Calculated properties

[transition-state theory on HSE06-D3(BJ)//r2SCAN+rVV10] Si0.5Ge0.5(100)-(2×1), with one H on each dimer atom, etch step (*Si)2(*SiH)GeF + HF(g) → (*Si)(*SiH)GeF2 + *SiH (HF breaking the Ge-Si back bond), at a site where one Ge atom starts bonded to F at 1.76, Si at 2.40, Si at 2.41, Si at 2.45 Å, 1.22 nm² cell (remark: r2SCAN+rVV10 missed its lab check on barriers; one random arrangement of the alloy): log10 of the rate of crossing the barrier in s⁻¹ (from the gas at 1 Torr, per free site, 25 °C) = -20.8, log10 of the rate of crossing the barrier in s⁻¹ (from the gas at 1 Torr, per free site, 250 °C) = -10.6, log10 of the rate of crossing the barrier in s⁻¹ (from the gas at 1 Torr, per free site, 600 °C) = -5.0, log10 of the rate constant of crossing the barrier in s⁻¹ (from the adsorbed state, 25 °C) = -18.6, log10 of the rate constant of crossing the barrier in s⁻¹ (from the adsorbed state, 250 °C) = -5.2, log10 of the rate constant of crossing the barrier in s⁻¹ (from the adsorbed state, 600 °C) = 2.0
[transition-state theory on HSE06-D3(BJ)//r2SCAN+rVV10] α-cristobalite SiO2(101) with 4.9 single silanols per nm², reaction O-HfCl(OH)2* + H2O → O-Hf(OH)3* + HCl (co-reactant's ligand exchange; following O-H* + HfCl4 → O-HfCl3* + HCl and then O-HfCl3* + H2O → O-HfCl2(OH)* + HCl and then O-HfCl2(OH)* + H2O → O-HfCl(OH)2* + HCl; the grafted Hf is bonded to one O and one OH of the surface), 1.63 nm² cell (remark: r2SCAN+rVV10 missed its lab check on barriers; the products lie above the transition state; the saddle may be that of another motion): log10 of the rate of crossing the barrier in s⁻¹ (from the gas at 1 Torr, per free site, 100 °C) = 1.1, log10 of the rate of crossing the barrier in s⁻¹ (from the gas at 1 Torr, per free site, 200 °C) = 1.4, log10 of the rate of crossing the barrier in s⁻¹ (from the gas at 1 Torr, per free site, 300 °C) = 1.6, log10 of the rate of crossing the barrier in s⁻¹ (from the gas at 1 Torr, per free site, 400 °C) = 1.8, log10 of the rate constant of crossing the barrier in s⁻¹ (from the adsorbed state, 100 °C) = 2.9, log10 of the rate constant of crossing the barrier in s⁻¹ (from the adsorbed state, 200 °C) = 5.0
[transition-state theory on r2SCAN+rVV10] H-covered 4H-SiC(0001), reaction SiHCl(g) + H* → SiH2Cl* (insertion in a surface bond) at a surface Si atom, 0.98 nm² cell (remark: not checked against measurements): log10 of the rate of crossing the barrier in s⁻¹ (from the gas at 1 Torr, per free site, 1100 °C) = 2.4, log10 of the rate of crossing the barrier in s⁻¹ (from the gas at 1 Torr, per free site, 1350 °C) = 2.4, log10 of the rate of crossing the barrier in s⁻¹ (from the gas at 1 Torr, per free site, 1600 °C) = 2.4, log10 of the rate constant of crossing the barrier in s⁻¹ (from the adsorbed state, 1100 °C) = 11.2, log10 of the rate constant of crossing the barrier in s⁻¹ (from the adsorbed state, 1350 °C) = 11.3
[transition-state theory on ωB97M-V//r2SCAN+rVV10] stepped Si(001)-2x1:Cl surface, SB steps, rebonded edge structure, reaction GeH4(g) + Cl* → GeH3* + HCl(g) (exchange with a surface group; the two bonds swap partners) at a surface Si atom that is rebonded to a step, 4.73 nm² cell (remark: not checked against measurements): log10 of the rate of crossing the barrier in s⁻¹ (from the gas at 1 Torr, per free site, 400 °C) = -8.9, log10 of the rate of crossing the barrier in s⁻¹ (from the gas at 1 Torr, per free site, 600 °C) = -6.0, log10 of the rate of crossing the barrier in s⁻¹ (from the gas at 1 Torr, per free site, 800 °C) = -4.1, log10 of the rate of crossing the barrier in s⁻¹ (from the gas at 1 Torr, per free site, 1000 °C) = -2.8, log10 of the rate constant of crossing the barrier in s⁻¹ (from the adsorbed state, 400 °C) = -1.5, log10 of the rate constant of crossing the barrier in s⁻¹ (from the adsorbed state, 600 °C) = 1.7
[transition-state theory on HSE06-D3(BJ)//r2SCAN+rVV10 with a ωB97M-V cluster correction] (2×1)-reconstructed Ge(100) surface with each dimer atom capped by a single Cl, etch step (*Ge)2(*GeCl)GeCl + HF(g) → (*Ge)2GeClF + *GeHCl (HF breaking the Ge-Ge dimer bond), 1.28 nm² cell (remark: r2SCAN+rVV10 missed its lab check on barriers): log10 of the rate of crossing the barrier in s⁻¹ (from the gas at 1 Torr, per free site, 25 °C) = -20.0, log10 of the rate of crossing the barrier in s⁻¹ (from the gas at 1 Torr, per free site, 250 °C) = -10.1, log10 of the rate of crossing the barrier in s⁻¹ (from the gas at 1 Torr, per free site, 600 °C) = -4.8, log10 of the rate constant of crossing the barrier in s⁻¹ (from the adsorbed state, 25 °C) = -12.8